Simulation summary

crystal	space group	method	result
cubic ordered WGe₀.₅Si₀.₅	Fm3̄m, No. 225	MS2	volume 14.4 Å³ per atom
hexagonal BaPtZn	P6̄m2, No. 187	PET-MAD-S 1.6 (machine-learned potential)	shear modulus (Hill average) 20.79 GPa; Young's modulus (Hill average) 55.47 GPa; elastic constant C11 99.31 GPa; elastic constant C12 58.46 GPa; elastic constant C13 34.98 GPa; elastic constant C33 66.58 GPa
rhombohedral Na₄BaP₂	R3̄m, No. 166	PET-OMat-S+D3(BJ) (machine-learned potential)	volume 24.4 Å³ per atom
monoclinic ordered Sn₀.₇₅Ge₀.₂₅Se₂	C2, No. 5	r²SCAN	hole mass (harmonic mean over directions) 0.532 m_e; shear modulus (Hill average) 8.91 GPa; Young's modulus (Hill average) 22.32 GPa; highest zone-centre vibration of the computed cell 286.9 cm⁻¹; energy of mixing from GeSe2 and SnSe2 in the I-42d structure 0.615 meV/atom; Poisson's ratio (Hill average) 0.252